First-principles data

HfCo5 (space group F-43m), Rh substituting for Co (16-fold site), 1 in 20
functional: SevenNet-l3i5 (machine-learned potential)
energy of substitution: -0.7 eV

4H-ZnS, As-for-Zn substitution (site 2 of 2), on 1 of 16 sublattice sites
functional: HSE06 hybrid DFT
calculated largest Eg near the Fermi energy: 1.443 eV
calculated E_gap (HOMO-LUMO): 0.000 eV
net spin magnetisation per cell: 1 μB
largest atomic spin magnetic moment: 0.325 μB
expt.: undoped ZnS (4H, P63mc): band gap 3.85 eV